Calculated properties

crystal	case	method	remark	migration barrier over 10 Å from the lowest-energy site [eV]
interstitial Rh in amorphous Y2Si2O7	charge state 0, averaged over cells	r2SCAN	not checked against measurements; a learned potential made the glass; a lower path may be missing	1.54
interstitial Ta solute atom in organically modified silicate glass (SiCOH) with two methyl groups to every three Si	charge state 0, averaged over cells	r2SCAN	not checked against measurements; the glass is a bond-switching model; a saddle is unconfirmed; a lower path may be missing; an electronic state is unsure; charge or spin leaves the guest in some cells	5.60
single Tl impurity atom in fluorosilicate glass (FSG) (SiOF) with 7% F	charge state +1, averaged over cells	HSE06 on r2SCAN geometries	not checked against measurements; the glass is a bond-switching model	1.24
interstitial Ni in amorphous HfAl2O5	charge state 0, averaged over cells	r2SCAN+rVV10 on r2SCAN geometries	not checked against measurements; a learned potential made the glass	2.00
interstitial Ga in amorphous Ta3N5	charge state +3, averaged over cells	PBEsol on r2SCAN geometries	not checked against measurements; a learned potential made the glass; a lower path may be missing	2.96
an extra Ir atom in amorphous MgSiO3	charge +1, mean over cells	HSE06 on r2SCAN geometries	not checked against measurements; a learned potential made the glass	2.63
an extra Ge atom in porous organosilicate glass (SiCOH) with two methyl groups to three Si	charge 0, mean over cells	DD-PBE0 on r2SCAN geometries	not checked against measurements; the glass is a bond-switching model	3.21
yttrium interstitial in amorphous SiBCN with 8% hydrogen	charge state +1, averaged over cells	DD-PBE0 on r2SCAN geometries	not checked against measurements; the glass is a bond-switching model; the guest binds to a flaw of the glass in some cells; may be too low, as a lower state was found; a lower path may be missing	4.20